Calculated properties

| crystal | case | theory | remark | result |
|---|---|---|---|---|
| Al at the Σ9 (111)/(-1-15)[1-10] asymmetric tilt grain boundary in fcc Cu | substituting for Cu, 1.0 solute atoms per nm² | LAK + Landauer transport | the same calculation in r2SCAN missed its lab check on pure metals' clean boundaries; a lower structure may exist; may not be converged | specific resistance added to the clean boundary's 0.005 fΩ m²; specific resistance 0.150 fΩ m²; mean electron reflection probability (incident from the (111) grain) 14.0 %; mean electron reflection probability (incident from the (-1-15) grain) 14.8 %; Landauer conductance per area 0.9593 ×10¹⁵ S/m² |
| Ti at the Σ3 symmetric tilt GB (coherent twin, plane (112), axis [1$\bar{1}$0]) in bcc Mo | substituting for Mo, 8.22 solute atoms per nm² | PBEsol + Landauer transport | the same calculation in r2SCAN missed its lab check on pure metals' clean boundaries; the solute hardly binds there; the solute's site lies off the boundary plane; the solute changed the boundary's structure; may not be converged | specific resistance added to the clean boundary's 0.182 fΩ m²; specific resistance 0.830 fΩ m²; mean electron reflection probability 50.7 %; Landauer conductance per area 0.6110 ×10¹⁵ S/m² |
| Ti at the (11-24)[1-100] symmetric tilt grain boundary in hcp Ru | substituting for Ru, 1.55 solute atoms per nm² | PBEsol + Landauer transport | the same calculation in r2SCAN missed its lab check on pure metals' clean boundaries; may not be converged | specific resistance added to the clean boundary's -0.020 fΩ m²; specific resistance 0.721 fΩ m²; mean electron reflection probability 55.8 %; Landauer conductance per area 0.7746 ×10¹⁵ S/m² |
| Si substituting for Al at the Σ5 (310)[001] symmetric tilt grain boundary in CsCl-type NiAl | 1.29 solute atoms per nm² | PBEsol + Landauer transport | the same calculation in r2SCAN missed its lab check on pure metals' clean boundaries; may not be converged | specific resistance added to the clean boundary's 0.054 fΩ m²; specific resistance 0.610 fΩ m²; mean electron reflection probability 38.0 %; Landauer conductance per area 0.6236 ×10¹⁵ S/m² |